Computed values

| Formula | Symmetry | Case | Method | Remark | Result |
|---|---|---|---|---|---|
| oxygen vacancy, amorphous InGaZnO4, 270 K/ps cooling | - | simulation cell of 168 atoms, sample ID 7, Fermi level at the conduction band bottom, energies vs. ½O2 | DD-PBE0 | a learned potential made the glass; not checked against measurements | formation energy at the most stable site (charge 0) 2.57 eV |
| amorphous In-Ga-O with In:Ga = 3:1 | - | O atom (bonded to 2 In and 1 Ga; 3.27 Å from the defect) at interstitial H (charge -1; as a hydroxyl; nearest metals Ga at 2.5 Å, Ga at 2.5 Å, In at 2.5 Å, In at 2.6 Å and In at 2.7 Å) | r2SCAN meta-GGA | not checked against measurements; a learned potential made the glass; metals trap two of the electrons, and in HSE06 such forms are almost never as stable as charge +1; without the cell's charged background, about 0.2 eV higher per unit of positive charge; with the core hole its sign may differ | initial-state O 1s binding-energy shift (relative to its element's mean in the defect-free film) -0.04 eV; initial-state O 1s binding-energy shift (relative to the same atom without the defect) 0.00 eV |
| La(HO2)(H2O)7²⁺ (aq) | - | capped square antiprismatic, singlet, ligand bound by 1 O and 1 OH, protonated at coordinated O; ligand, in any protonation state: peroxide | B3LYP-D4/C-PCM with 12 explicit outer waters | - | mean bond length from La to the ligand's O 2.524 Å; mean bond length from La to the ligand's OH 2.663 Å; mean bond length from La to water 2.663 Å; number of hydrogen bonds donated to the outer waters 11; number of hydrogen bonds accepted from the outer waters 7 |
| H at an interstitial site in amorphous Ga-Zn oxide (Ga:Zn = 2:1 at. ratio) | - | number of atoms: 168, sample index: 6 | r2SCAN + transition-state theory | a learned potential made the glass; the activation energy is too high, to judge by measurements | log10 of the defect's diffusivity in cm²/s (charge +1, at 100 °C) -18.4; log10 of the defect's diffusivity in cm²/s (charge +1, at 200 °C) -14.8; log10 of the defect's diffusivity in cm²/s (charge +1, at 300 °C) -12.4; log10 of the defect's diffusivity in cm²/s (charge +1, at 400 °C) -10.7 |
| ligand redistribution ScCl3(g) + AlH(CH3)2(g) → ScHCl2(g) + Al(CH3)2Cl(g) | - | - | ωB97X-D3(BJ) | - | Sc-H distance (new bond in the first product) 1.79 Å; Sc-H Mayer bond order (new bond in the first product) 0.96; Hirshfeld charge on the Sc in the first product 0.71 e; Al-Cl distance (new bond in the second product) 2.11 Å; Al-Cl Mayer bond order (new bond in the second product) 1.14; Hirshfeld charge on the Al in the second product 0.58 e |
| splitting of CCHC(O)CHCCHC* into co-products CCHCCHCO* and CHC* on the (0001) face of ruthenium | - | - | r2SCAN+rVV10//rev-vdW-DF2 | the same calculation in rev-vdW-DF2 missed its lab check | activation barrier from the adsorbed reactant 1.19 eV |
| HfSiO4 | I41/amd | La on Hf's site, charge -1, atom: Hf with 8 O at 2.10 to 2.38 Å, 3.6 Å from the defect | PBEsol ΔSCF on r2SCAN geometries | such values missed their lab check, which had only other elements; the frozen core may make Hf's shifts 10 to 20% too large | core-level Hf 4f binding-energy shift (relative to the perfect crystal) -0.30 eV |
| amorphous Si3N4 | - | reaction Si-N + H2S → Si-SH + H-N of one molecule with one Si-N bond, at one 1.65 Å bond picked as typical, with the attacked Si bonded to 4 N, and the leaving N to 2 Si at an angle of 129° to the bond | r2SCAN+rVV10 | a learned potential made the glass | zero-point correction to the energy of the molecule beside the bond before it reacts (relative to the free gas and the empty glass) 0.17 eV |
| MnCl2(10-14) | - | reaction Mn(PMe3)* + 2 Cl* → Mn vacancy + MnCl2(PMe3)(g) at a top Mn atom (originally bonded to 5 Cl), 1.58 nm² cell | RPBE//r2SCAN+rVV10 | not checked against measurements | desorption energy of the etch product 0.77 eV |
| SiMe3(OMe) adsorbed on amorphous SiO2 with 4.1 OH per nm² | - | adsorbed without dissociation, 0.69/nm² | r2SCAN+rVV10 | one small patch, and a learned potential made the glass; the surface is metastable, as it has a lower form | net Bader charge on the adsorbate 0.05 e; vacuum level shift on adsorption -0.08 eV |
| monoclinic ZrO2 | P21/c | N on O's site, charge +2, spin 1/2, on the O site with 3 Zr at a mean 2.09 Å, about C1 symmetry, nucleus: Zr with 7 O at 2.07 to 2.30 Å, 3.13 Å from the atom with the most spin | r2SCAN on HSE06 geometries | - | quadrupole coupling eQVzz/h of ⁹¹Zr -42.6 MHz; net spin on the atom (in its Voronoi cell) 0.007 electrons |
| dissociation of adsorbed HCHO into adsorbed HCO and adsorbed H on the Ru/Si-terminated (110) surface of CsCl-type RuSi | - | - | RPBE//rev-vdW-DF2 | - | activation barrier from the adsorbed reactant 0.78 eV; energy of the transition state relative to the gas-phase reactant 0.43 eV |
| Si0.5Ge0.5(100)-(2×1) slab with every dimer atom bonded to a single H | - | etch step H2O2(g) → H2O (near the surface, with no covalent bond to it) + O (on its neighbour Si and a further Si), with the surface's Si-Si parted (the first reaction of H2O2 near the Ge-Si back bond of (*Si)2(*SiH)GeH), at a site where one Si atom starts bonded to Si at 2.35, Ge at 2.38, Ge at 2.40, Ge at 2.41 Å, 1.22 nm² cell | RPBE//r2SCAN+rVV10 | r2SCAN+rVV10 missed its lab check on barriers; another bond may react more easily; one random arrangement of the alloy | activation barrier (from the adsorbed state) 0.73 eV; transition-state energy (relative to the separated reactants) 0.85 eV; reverse barrier 4.91 eV; overall barrier (largest rise from any state to a later one) 0.85 eV |
| reaction Mo(PhMe)2(g) + 28/3 O3(g) → Mo(s) + 14 CO2(g) + 8 H2(g) | - | - | rev-vdW-DF2 | this method missed its lab check, putting depositions too far uphill | electronic reaction energy -67.51 eV; reaction free energy with each gas at 1 bar (200 °C) -75.58 eV; reaction free energy with each gas at 1 bar (300 °C) -77.06 eV; reaction free energy with each gas at 1 bar (400 °C) -78.54 eV |
| formation of Ga(CH2)(CH3)2 and H2O from Ga(CH3)3 and OH via gas-phase abstraction | - | - | ωB97M-V//ωB97X-D3(BJ) | this method missed its lab check on activation energies | activation enthalpy at 298 K (from separated reactants, doublet path) -51.2 kJ/mol |
| gas-phase reaction Ru(C6H6) + C6H5OH → RuH(OC6H5)(C6H6) | - | second reactant: a molecular model of a phenolic hydroxyl; surface modeled: an oxidised carbon mask, or a resist | transition-state theory with Eckart tunneling on ωB97M-V//ωB97X-D3(BJ) (ωB97X-V for some structures) | not checked against measurements; another of the model's groups binds in the highest saddle, which may lie too low; needs a change of spin, so may be far slower; overstated, as the saddle lies below the reactants | log10 of the rate constant in cm³ molecule⁻¹ s⁻¹ (100 °C, singlet path, high-pressure limit) -10.4; log10 of the rate constant in cm³ molecule⁻¹ s⁻¹ (200 °C, singlet path, high-pressure limit) -11.5; log10 of the rate constant in cm³ molecule⁻¹ s⁻¹ (300 °C, singlet path, high-pressure limit) -12.3; log10 of the rate constant in cm³ molecule⁻¹ s⁻¹ (400 °C, singlet path, high-pressure limit) -12.7 |
| the gas-phase dissociative ionization e⁻ + WCl2Br3 → WClBr3 + Cl⁺ + 2 e⁻ | - | - | ωB97M-V//ωB97X-D3(BJ) | not checked against measurements | thermochemical threshold energy at 0 K 15.55 eV |
| AlHMe2 adsorbed on fluorinated monoclinic HfO2(-111), with 18.3 F per nm² | - | coverage 0.76 per nm², reacted: split into AlCH3 (on F) and CH4 (unbound), 1 Al-H and 1 Al-C bonds opened and 1 C-H bond formed | RPBE-D3//r2SCAN+rVV10 | not checked against measurements; counts from the monomer, though the vapour can be largely dimers; the surface is metastable, as it has a lower form; other products may be lower | reactive adsorption energy from the gas (negative if exothermic) -1.69 eV |
| La/Ge co-doped ZrO2 (6.25/3.12 cat.%, antipolar o-phase, Pbca) with 1.56% of its O sites vacant for charge balance | - | σ = 0, single SQS configuration, Zr29La2GeO63 | r2SCAN+rVV10 | not checked against measurements | shortest edge of the pseudocubic cell 5.061 Å; middle edge of the pseudocubic cell 5.116 Å; longest edge of the pseudocubic cell 5.267 Å |
| wurtzite AlN with Ge on 6.25% of the cation sites and compensating vacancies on 2.08% of the cation sites | - | stress-free, one quasi-random Al44Ge3N48 cell | r2SCAN+rVV10 | this method missed its lab check | electromechanical coupling kt² 7.0 % |
| gas-phase reaction Al(CH3CH(CH3)O)(CH3)2 + B(OH)(OSiH3)2 → Al(OB(OSiH3)2)(CH3)2 + CH3CH(CH3)OH | - | second reactant: a molecular model of boron's hydroxyl; surface modeled: silica | collision-limit rate theory on CCSD(T)//ωB97X-D3(BJ) | not checked against measurements; no saddle was found, and the real rate may be far lower; the pair has a much lower bound form, so the molecule may stay on the site instead; the new group bends back onto the metal, which a surface may not allow | log10 of an upper bound on the rate constant in cm³ molecule⁻¹ s⁻¹ (100 °C, high-pressure limit) -9.6; log10 of an upper bound on the rate constant in cm³ molecule⁻¹ s⁻¹ (200 °C, high-pressure limit) -9.6; log10 of an upper bound on the rate constant in cm³ molecule⁻¹ s⁻¹ (300 °C, high-pressure limit) -9.6; log10 of an upper bound on the rate constant in cm³ molecule⁻¹ s⁻¹ (400 °C, high-pressure limit) -9.6 |
| cubic indium monophosphide | F-43m | point defect N_i | DD-RSH-CAM | a lower state may be missing; this method missed its lab check | highest stable charge 1 e; lowest stable charge 0.00 e |
| model 3 of the SiO2/Si(001) interface | - | Si dangling bond (backed by three Si, a model of the Pb1 centre) near the interface, 1.0 Å into the Si from interface 1, total charge 0, reaction: Si• + H2 → Si-H + H | r2SCAN meta-GGA | one path at one site in one model; the same calculation in HSE06 missed its lab check | energy of the initial state relative to the neutral dangling bond alone and H2 in the gas 0.12 eV; energy of the transition state relative to the neutral dangling bond alone and H2 in the gas 1.34 eV; energy of the final state relative to the neutral dangling bond alone and H2 in the gas 1.27 eV; reaction energy from separated reactants to separated products 1.35 eV |
| bare Si(100), with buckled dimers (p(2×2)) | - | C atom (bonded to O and Co; one of 2 alike) of intact adsorbed Co(CO)3(NO), coverage 0.85 per nm² | r2SCAN on r2SCAN+rVV10 geometries | - | Bader charge of C (ground state) 0.96 e; range of the initial-state C 1s shifts over the like atoms (highest less lowest) 0.11 eV |